Computed values

r2SCAN run on Rh4GaGe3 (R3) finished: net magnetic moment μ = 0.00 μB per atom
r2SCAN run on (102) Ti4PdZn surface (P4/mmm, #123) finished: workfunction = 4.02 eV
r2SCAN+rVV10 run on Sc4AsS3 (I4/mmm, #139) finished: cell volume per atom = 18.2 A^3/atom
a search for surface states (r2SCAN) run on huntite-type TbGa3(BO3)4 (remark: 4f levels left out) finished: calculated surface electronic gap from a semilocal exchange-correlation functional = 3.98 eV